When Ga₂AlAsSe₂S (space group Cm, No. 8) is calculated with GGA-PBEsol (remark: doubtful), the εs is 11.2.

We ran GGA-PBEsol on orthorhombic Ba₂In₂O₅ (biaxial ε∥ = +1%, (001) plane) (remark: doubtful) and found that its εs is 16.1.

When LuScV₂O₈ (space group I4̄m2, No. 119) is calculated with GGA-PBEsol, the εs is 15.8.

When InAl₅N₄As₂ (space group R3, No. 146) (+2.4% biaxial strain in (0001), no Poisson relaxation) is calculated with GGA-PBEsol, the εs is 14.5.

We ran r²SCAN on Y₂NBr₃ (space group C2/m, No. 12) and found that its εs is 7.9.

We ran GGA-PBEsol on Ag2GaScS4 (space group I-4) and found that its εs is 10.0.

When CsBeBrCl₂ (space group Cc, No. 9) ([100] axis strained uniaxially by +1.2%) is calculated with GGA-PBEsol, the εs is 5.4.

When InBN₂ (space group P4̄m2, No. 115) is calculated with GGA-PBEsol (remark: doubtful), the εs is 18.2.

We ran GGA-PBEsol on Al3In3P4As2 (space group P3m1) (remark: doubtful) and found that its εs is 12.9.

We ran r²SCAN on LiAgAl2Se4 (space group I-42m) (+5.4% shear strain between [110] and [001]) and found that its εs is 7.7.

We ran GGA-PBEsol on K₂SeS (space group P6₃mc, No. 186) (biaxial ε∥ = +1.5%, (0001) plane) (remark: doubtful) and found that its εs is 7.5.

We ran r²SCAN on NaZrAsO₅ (space group C2/c, No. 15) and found that its εs is 17.5.